Task: estimate the r²SCAN+rVV10 result for the reaction O-[C6H15Si]* + HfCl4 → O-HfCl3* + [C6H15Si]Cl at a full inhibitor layer of (tert-butyl)(dimethylamino)dimethylsilane (bound by SiMe2(tBu)(NMe2) + H* → SiC6H15* + C2H7N; 2.1 per nm²) on amorphous SiO2 with 4.1 OH per nm² (1.45 nm² cell) (remark: one patch of a glass that a learned potential made; the slab has a lower form).
Answer: QTAIM charge of the reacting O atom at the transition state -1.56 e, QTAIM charge of the reacting Si atom at the transition state 2.76 e, QTAIM charge of the reacting Hf atom at the transition state 2.54 e and QTAIM charge of the reacting Cl atom at the transition state -0.65 e

Task: estimate the transition-state theory on optB88-vdW//r²SCAN+rVV10 result for the reaction Ru(tmm)(CO)3 → C7H5O3Ru* + H* (by C-H scission, on the surface's metal atoms; Ru(tmm)(CO)3 = tricarbonyl(trimethylenemethane)ruthenium) on Cu(100), with half a layer of Cl in fourfold hollows (c(2×2)) (1.01 nm² cell, gas at 10 Pa) (remark: r2SCAN+rVV10 missed its lab check on sticking probabilities; a higher saddle may lie on the way; assumes that the H is carried off; with estimated vibrations).
Answer: log10 of the site-normalized net reaction rate in s⁻¹ at 150 °C, with competing channels neglected -24.0, log10 of the site-normalized net reaction rate in s⁻¹ at 250 °C, with competing channels neglected -19.6, log10 of the site-normalized net reaction rate in s⁻¹ at 350 °C, with competing channels neglected -16.5 and log10 of the site-normalized net reaction rate in s⁻¹ at 450 °C, with competing channels neglected -14.3